| formula | symmetry | theory | result |
|---|---|---|---|
| Y6RuZn5 | Cmmm | r2SCAN meta-GGA | (ρλ)_max (worst transport axis) 25.8 ×10⁻¹⁶ Ω m² |
| Y2Ni2GaAl | Pm | r2SCAN meta-GGA | (ρλ)_max (worst transport axis) 20.3 ×10⁻¹⁶ Ω m² |
| La3B4 | Immm | r2SCAN meta-GGA | (ρλ)_max (worst transport axis) 49.9 ×10⁻¹⁶ Ω m²; transport spin polarisation 1 % |
| Hf2Ti3Sn | Fmmm | r2SCAN meta-GGA | (ρλ)_max (worst transport axis) 41.7 ×10⁻¹⁶ Ω m² |
| Co4AuAl5 | P4/mmm | r2SCAN meta-GGA | (ρλ)_max (worst transport axis) 25.7 ×10⁻¹⁶ Ω m² |
| TiGeSi | Cmcm | r2SCAN meta-GGA | (ρλ)_max (worst transport axis) 50.0 ×10⁻¹⁶ Ω m² |
| Sr2Pt2Sb | Immm | r²SCAN+rVV10 | (ρλ)_max (worst transport axis) 265 ×10⁻¹⁶ Ω m² |
| Pd5Cu2Al | Pbam | r2SCAN meta-GGA | (ρλ)_max (worst transport axis) 21.3 ×10⁻¹⁶ Ω m² |
| LaCeRu2Sn2 | Cm | r2SCAN meta-GGA | (ρλ)_max (worst transport axis) 68.8 ×10⁻¹⁶ Ω m² |
| V2WRh9 | R-3m | r2SCAN meta-GGA | (ρλ)_max (worst transport axis) 13.9 ×10⁻¹⁶ Ω m² |
| Ca2RuAuN | P4/mmm | r2SCAN meta-GGA | (ρλ)_max (worst transport axis) 38.6 ×10⁻¹⁶ Ω m² |
| tetragonal Pt2MnGa | - | r2SCAN meta-GGA | (ρλ)_max (worst transport axis) 22.8 ×10⁻¹⁶ Ω m²; transport spin polarisation 39 % |
| La5CoBi2 | Pbam | r²SCAN+rVV10 | (ρλ)_max (worst transport axis) 79.4 ×10⁻¹⁶ Ω m² |
| LaSiF | Cmcm | r2SCAN meta-GGA | (ρλ)_max (worst transport axis) 335 ×10⁻¹⁶ Ω m² |
| Ag3MoBr2Cl6 | C2/m | r²SCAN+U+rVV10 | (ρλ)_max (worst transport axis) 391 ×10⁻¹⁶ Ω m²; transport spin polarisation 45 % |
| WNi6Ir | Fmmm | r2SCAN meta-GGA | (ρλ)_max (worst transport axis) 16.3 ×10⁻¹⁶ Ω m² |